First-principles data

Calculations on the second transition state in the aqueous oxidation of the Si-Si bond of SiH2-SiH2 in the ring SiH2(SiH2)4 (a cluster model of amorphous silicon) by H2O2 (3 further explicit waters, etchant at 1 mol/L, multistep oxidation; at this point: Si-O forms, Si-Si breaks, O-O breaks and H transfer) with ωB97M-V/SMD//B3LYP-D4 yield a Wiberg bond order between the central Si and the leaving Si of 0.73, an IAO partial charge of the central Si of 0.52 e and a leaving-silicon IAO charge of 0.18 e.

With HSE06 ΔSCF on r²SCAN+rVV10 geometries, we obtain for a surface O atom (bonded to H and 2 Al, and to Al of the adsorbate; 0.1 Å above the adsorbate-free surface's top heavy atom) beside the adsorbed product of the step (O)2AlMe* + H2O → (O)2Al(OH)* + CH4 (earlier: AlMe3 monomer binds at O-H and loses Me as CH4, then the grafted group loses Me as CH4 to another O-H) on hydroxylated α-Al₂O₃ (0001) facet with bridge-bonded OH at a surface concentration of 15.3/nm² (surface coverage 0.73 nm⁻²) (remark: its lab check passed, but had no case like this; the product may have lower forms) an O 1s core ionization energy (relative to the vacuum level of the surface with no adsorbate, calibrated using one experimental peak) of 537.24 eV and an O 1s BE shift from the substrate signal of 3.08 eV.

Calculations on an ordered monolayer of the carboxylic acid C3H6O2 (R-COOH → RCOO* + ½ H2, R = ethyl) on adsorbate-free Au(111) surface (4.58 molecules per square nanometre, with 1 in the computational cell) with BEEF-vdW on rev-vdW-DF2 geometries (remark: not checked against measurements; without the herringbone reconstruction) yield an average reaction energy per adsorbate (uncoated surface and gas as reference, negative = favourable) of 0.36 eV and a φ (uncoated substrate) of 5.34 eV.

With B3LYP-D4/C-PCM, we obtain for the first reaction intermediate formed when the HF₂⁻ ion cleaves the Mo-O bond of MoO₂(OH)-OMoO₂OH (a model cluster for MoO₃) in aqueous solution (4 further explicit waters, etchant at 1 mol/L, a path on which the metal first binds the new group; at this point: with the bond whole and a new group other than water on the metal) an interatomic distance r(Mo-O) for the bond to the departing group of 1.921 Å, a length of the new Mo-F bond of 1.929 Å and a ∠(new bond, bond to LG) of 154 °.

With transition-state theory on ωB97M-V//r²SCAN+rVV10 with a CCSD(T) cluster correction, we obtain for the reaction O-Si(OEt)3* + H2O → O-Si(OH)(OEt)2* + EtOH (co-reactant's ligand exchange; following O-H* + Si(OEt)4 → O-Si(OEt)3* + EtOH; the grafted Si is bonded to one O of the surface) on α-cristobalite SiO₂(101) with 4.9 Q3 silanols (single Si-OH) per nm² (1.63 nm² surface cell) (remark: r2SCAN+rVV10 missed its lab check on barriers; a higher saddle may lie on the way) a log10 r (r in s⁻¹ per free site), from the gas phase at 1 Torr and 100 °C of -9.8, a log10 r (r in s⁻¹ per free site), from the gas phase at 1 Torr and 200 °C of -7.6, a log10 r (r in s⁻¹ per free site), from the gas phase at 1 Torr and 300 °C of -6.2, a log10 r (r in s⁻¹ per free site), from the gas phase at 1 Torr and 400 °C of -5.2, a log10 of the surface reaction rate constant in s⁻¹, starting from the adsorbed state, at 100 °C of -7.0 and a log10 of the surface reaction rate constant in s⁻¹, starting from the adsorbed state, at 200 °C of -3.2.

Calculations on one Cd atom on free-standing pristine monolayer GaS with RPBE on r²SCAN+rVV10 geometries (remark: not checked against measurements) yield an Eb for penetration through the sheet, from the landing site of 3.66 eV.

With r²SCAN on HSE06 geometries, we obtain for a Nb substitutional on Hf neighboring a Si substitutional on Hf in m-HfO₂ (q = -1, S = 1, approximate C1 symmetry) a net unpaired spin on all hafnium atoms combined of 0.13 electrons, a net unpaired spin on all niobium atoms combined of 1.42 electrons, a net unpaired spin on all oxygen atoms combined of 0.43 electrons and a net unpaired spin on all silicon atoms combined of 0.02 electrons.

With PBEsol ΔSCF on r²SCAN+rVV10 geometries, we obtain for a surface In atom (bonded to 5 O, and to O of the adsorbate; 1.2 Å below the adsorbate-free surface's top heavy atom; one of 2 alike) beside intact adsorbed hexafluoroacetylacetone (enol) on clean bixbyite In₂O₃(111) surface (surface coverage 0.56 nm⁻²) (remark: its lab check passed, but had no case like this) an In 3d5/2 BE shift from the substrate signal of 0.12 eV.

With DFT-PBEsol, we obtain for O atoms randomly occupying interstitial sites in hexagonal Co [P6₃/mmc] (3.1 per 100 host sites, ferromagnetic initial configuration) a rough proportion of the projected density of states (PDOS) at the Fermi energy due to cobalt of 99 % and a rough proportion of the projected density of states (PDOS) at the Fermi energy due to oxygen of 1 %.

With optB86b-vdW on r²SCAN geometries, we obtain for Pd diffusion by exchange with a vacancy in cubic Ni₃Si [Pm3̄m] (substitutional on the Ni site, paired with V_Ni) (remark: not checked against measurements) a vacancy–solute binding energy, positive for attraction of 0.20 eV.

With RPBE, we obtain for an O vacancy near the interface of SiO₂ on strain-relaxed Si₀.₂₅Ge₀.₇₅(001) (0.1 Å into the Si0.25Ge0.75 from interface 1, total charge 0, reaction: Si-Si + H2 → Si-H + H-Si) (remark: one path at one site in one model; may include a change elsewhere in the stack; not checked against measurements) a transition-state energy relative to the isolated neutral site and gas-phase H₂ of 2.62 eV and an energy change from the isolated neutral site and gaseous H₂ to the final state of 0.81 eV.

Calculations on a Ta substitutional on Hf neighboring a H interstitial in ordered Hf₀.₅Zr₀.₅O₂ [Pc] (spin-polarized, total moment 0 μB at charge state 0 and 1 μB at charge state -1, not the lowest-energy structure but a metastable one at charge state -1) with DD-r²SCAN (remark: the host also self-traps holes; such values missed their lab check) yield a vertical transition energy for radiative hole capture, initial charge state -1 of 4.21 eV and an optical ionization energy (vertical) for hole detrapping from charge 0 of 6.03 eV.

With ωB97M-V/SMD//B3LYP-D4, we obtain for Ge–Si oxidation by H₂O₂(aq) in SiGe modeled as the Ge(SiH₃)₂(OH)-SiH₃ cluster (3 extra explicit H2O, [etchant] = 1 M, multistep oxidation pathway) (remark: this method missed its lab check) a Gibbs free energy of the reactant complex relative to the separated reactants at 25 °C of 19.4 kJ/mol, a Gibbs free energy change from the isolated reactants to the first intermediate, in which the bond remains intact, at 25 °C of 82.1 kJ/mol, a ΔG_rel of the 2nd intermediate vs. free reactants (uncleaved bond), 25 °C of 48.4 kJ/mol, a ΔG(INT3) vs. separated reactants, bond cleaved with no group replacing it, T = 25 °C of 45.2 kJ/mol, a Gibbs energy of the fourth transition state relative to the separated reactants (Ge-O forms and O-O breaks, 25 °C) of 76.3 kJ/mol and a ΔG of the product complex vs. separated reactants (25 °C) of -424.8 kJ/mol.

With r²SCAN on HSE06 geometries, we obtain for F on O's site next to P on Si's site in Si2N2O [Cmc21] (charge -1, spin 1/2, about C1 symmetry, nucleus: P with 3 N at 1.74 to 2.13 Å and 1 Si at 2.49 Å, part of the defect and with the most spin) (remark: this charge is never the stable one) a Voronoi spin population of the atom of 0.431 electrons.

Calculations on an O atom (bonded to 1 In and 2 Ga; 3.41 Å from the defect) at an O vacancy holding two H (charge 0; as two H on metals; the missing O was bonded to 1 In and 2 Ga; nearest metals Ga at 1.8 Å, In at 2.2 Å, Ga at 2.4 Å, Ga at 3.4 Å and Ga at 3.8 Å) in a-In–Ga–Zn–O with cation ratio In:Ga:Zn = 2:3:1 with HSE06 on r²SCAN geometries (remark: such values missed their lab check; a learned potential made the glass) yield a nuclear quadrupole coupling constant C_Q of ¹⁷O of 6.20 MHz.

Calculations on an O atom (bonded to 2 Ga and 1 Zn at 1.83 to 1.98 Å) in amorphous Ga-Zn oxide (Ga:Zn = 5:1) (defect-free, quenched sample 3) with HSE06 on r²SCAN geometries (remark: such values missed their lab check; a learned potential made the glass) yield a nuclear quadrupole coupling constant C_Q of ¹⁷O of 4.86 MHz.

Calculations on aqueous-phase [Te(C₂H₃O₂)(OH)₃(H₂O)] (distorted square pyramidal, singlet, ligand bound by 1 carboxyl O; ligand, in any protonation state: acetate) with ωB97M-V/SMD//B3LYP-D4 with no outer waters yield an energy of the highest occupied molecular orbital of -10.135 eV, a LUMO eigenvalue (state may have diffuse character) of 0.553 eV, a continuum solvation energy of -128.7 kJ/mol and a total dipole μ_tot of 8.71 D.

With DD-RSH-CAM, we obtain for a Hf substitutional on Sb in monoclinic BiSbTe₃ [P2/m] (atomically ordered alloy) a minimum Hf–Te interatomic distance in charge state +1 of 2.91 Å and a displacement of Hf from the lattice site in charge state +1 of 0.17 Å.

Calculations on the nearest metal to an H on metal at an O vacancy holding one H (charge -1; with two electrons trapped on metals) in amorphous InGaZnO₄ (a-InGaZnO₄) with LAK ΔSCF on r²SCAN geometries (remark: not checked against measurements; a learned potential made the glass; some sites may ionize in a larger cell; some sites include a lasting rearrangement of the glass; most sites are probably less stable than at charge +1) yield a dispersion (1 s.d.) of zinc 2p core-level shifts among the 24 such sites occupied by zinc of 0.25 eV.

With binary-encounter-Bethe (BEB) theory on G0W0 levels//ωB97X-D3(BJ), we obtain for gaseous VO(NH2)2 (name: diamidooxovanadium) (remark: not checked against measurements) a Maxwellian EII rate coefficient at kT_e = 2 eV of 3.1e-16 m³/s, a Maxwellian EII rate coefficient at kT_e = 3 eV of 2.4e-15 m³/s, a Maxwellian EII rate coefficient at kT_e = 5 eV of 1.5e-14 m³/s and a Maxwellian EII rate coefficient at kT_e = 10 eV of 7.6e-14 m³/s.

With DFT (LDA), we obtain for Al-doped t-ZrO₂ (P42/nmc, 12.5% cation substitution, 3.12% of O sites vacant for charge compensation, dopants filling successive cation planes normal to the polar-phase c axis) (fully relaxed Zr₂₈Al₄O₆₂ supercell) (remark: the same calculation in r2SCAN+rVV10 missed its lab check; the cell is held, and may deform if free; functionals disagree widely) an average low-frequency dielectric constant at constant strain of 44.0, a lowest eigenvalue of the clamped static dielectric tensor of 21.7, an intermediate principal component of the static permittivity tensor (clamped) of 45.5 and a largest principal static dielectric constant at fixed strain of 64.9.

With DFT (r2SCAN), we obtain for a Zn atom (neighbours O at 1.91, 1.95 and 2.04 Å; H at 1.60 Å; nearest metal In at 2.86 Å; 1.6 Å from the defect) at an O vacancy holding one H (charge -1; as H on metal; the missing O was bonded to 3 In and 1 Zn; nearest metals Zn at 1.7 Å, In at 1.9 Å, In at 2.7 Å, Zn at 3.1 Å and In at 3.2 Å) in amorphous In-Ga-Zn oxide (In:Ga:Zn = 5:1:6) (remark: not checked against measurements; a learned potential made the glass; metals trap two of the electrons, and in HSE06 such forms are almost never as stable as charge +1; without the cell's charged background, about 0.2 eV higher per unit of positive charge; with the core hole its sign may differ) an initial-state chemical shift of the Zn 1s binding energy from its mean in the defect-free film of 0.86 eV and a Zn 1s binding energy shift without final-state effects, relative to the same atom in the absence of the defect of 0.61 eV.

Calculations on the band of the rock of CH3 bonded to Ge (mixed with the scissor of GeH2 bonded to C and Si; the lower in wavenumber of 2 such; one mode per cell) at the reacting site after the step GeH3CH3(g) → GeH2CH3* + H* (at the two atoms of one dimer (bare Si and bare Si)) on (2×1) reconstruction of clean Si(001) (cell area 2.4 nm²) with DFT-PBEsol (remark: the product may have lower forms) yield a harmonic frequency of 786 cm⁻¹.

With DFT (r2SCAN), we obtain for hexagonal WC [P6̄m2] (WC-type crystal, [101̄0] compressive loading, cell otherwise free to relax) a W-C bond length (most elongated or least shortened bond) under a compressive strain of 0% of 2.199 Å, a W-C bond length (most elongated or least shortened bond) under a compressive strain of 0.8% of 2.199 Å, a W-C bond length (most elongated or least shortened bond) under a compressive strain of 2% of 2.198 Å, a W-C bond length (most elongated or least shortened bond) under a compressive strain of 4% of 2.198 Å, a W-C bond length (most elongated or least shortened bond) under a compressive strain of 6% of 2.198 Å and a W-C bond length (most elongated or least shortened bond) under a compressive strain of 8% of 2.200 Å.

Calculations on O at a substitutional site neighboring S at a substitutional site in cubic C [Fd3̄m] (charge +1, Cs symmetry, atom: the defect's O, with 2 C as neighbours) with DFT (r2SCAN) yield a C-O-C angle of 132 °.

With PBEsol on r²SCAN geometries, we obtain for a Mg substitutional on Si in tetragonal MoSi₂ [I4/mmm] (remark: not checked against measurements; may not be converged with the cell's size) a dissolution energy of Mg with elemental bulk Mg and Si as reference states of 1.52 eV.

Calculations on HCHO* decomposition to CH₂* and O* on the (110) face of molybdenum carrying 2.3 acetylacetonate groups per square nanometer (1.75 nm² cell, acac: acetylacetonate) with harmonic transition-state theory on optB88-vdW//rev-vdW-DF2 (remark: the same calculation in rev-vdW-DF2 missed its lab check on clean surfaces' barriers; the layer rearranges into a lower form than its reference; the layer has a lower arrangement that the search missed) yield a log10 of the site-normalized backward rate constant in s⁻¹ at unit coverages, 300 °C of -6.7.

With DFT (r2SCAN), we obtain for amorphous SiO₂ (densified) containing one interstitial Rh atom (charge state q = 0, lowest-energy site per supercell, averaged over supercells) (remark: the glass is a bond-switching model) a QB(Rh) of 0.04 e and a total magnetic moment of 1 μB.

Calculations on an O atom (bonded to 1 In, 1 Ga and 2 Zn; 3.86 Å from the defect) at interstitial H (charge +1; as a hydroxyl; nearest metals Ga at 2.3 Å, Zn at 2.4 Å, Zn at 2.5 Å, Zn at 2.7 Å and Ga at 2.9 Å) in a-In–Ga–Zn–O with cation ratio In:Ga:Zn = 1:3:2 with LAK on r²SCAN geometries (remark: such values missed their lab check; a learned potential made the glass; includes a lasting rearrangement of the glass; the sign means little, as η is near 1) yield a nuclear quadrupole coupling constant C_Q of ¹⁷O of -2.23 MHz.

With r²SCAN ΔSCF on r²SCAN+rVV10 geometries, we obtain for a Ru atom (bonded to 4 O) of intact adsorbed RuO4 on bare Al(111) (coverage 0.91 per nm²) (remark: its lab check passed, but had no case like this; its calibration, in a metal, may not carry over; at best metastable, as a reacted form is lower; less sure for a transition metal in a compound) a Ru 3d5/2 core-level binding energy relative to EF (calibrated against one experimental peak) of 282.00 eV.

With r²SCAN with HSE06 band edges, we obtain for a Cr substitutional on C in orthorhombic Si₂CN₄ [Aea2] (remark: less sure for a partly filled d or f shell; an unsure finite-size correction; the carriers may be the host's own; a charge may not be stable; the host's gap may be too narrow; this method missed its lab check) a (2−/3−) thermodynamic transition level above the valence band edge of 5.20 eV and a (2−/3−) thermodynamic transition level below the conduction band edge of 0.57 eV.

With DD-RSH-CAM, we obtain for Sn on Mg's site in MgZn3Se4 [P-43m] (an ordered alloy) (remark: a further charge may be stable) a highest thermodynamically stable charge state of 2 e and a q_min (lowest stable charge state) of 0.00 e.